First-principles data

AlB2-type uranium diboride (10-11) surface, 11.0 Å thick layer by PET-OMat-S (machine-learned potential) → surface energy σ 2.00 J/m²
tetragonal CaGe2Pd4 (001) surface in P42/mnm, tetragonal, 7.7 Å thick layer by DFT (PBEsol) → surface energy σ 1.50 J/m²
tetragonal CuNiPd (110) surface in I4mm, tetragonal, 3.7 Å thick layer by EAM (force field) → surface energy σ 1.67 J/m²
RhPd2Cu5 in I4/mmm, (100) surface, 3.8 Å film by hybrid DFT (HSE06) (remark: doubtful: it includes the strain energy of another functional's geometry) → surface energy σ 1.52 J/m²
Au2Sb in P63/mmc, (11-20) surface, 8.3 Å film by r2SCAN+SOC (remark: doubtful: it includes the strain energy of another functional's geometry) → surface energy σ 0.81 J/m²
tetragonal CHfN2Zr2 (001) surface in I4/mmm, tetragonal, 13.8 Å thick layer by PET-OMat-S (machine-learned potential) → surface energy σ 0.96 J/m²
monoclinic GePd2Sc2 (110) surface in C2/c, monoclinic, 9.5 Å thick layer by hybrid DFT (HSE06) (remark: doubtful: it includes the strain energy of another functional's geometry) → surface energy σ 1.58 J/m²
tetragonal SbScSe (110) surface in P4/nmm, tetragonal, 8.0 Å thick layer by DFT-LDA (remark: doubtful: it includes the strain energy of another functional's geometry) → surface energy σ 0.69 J/m²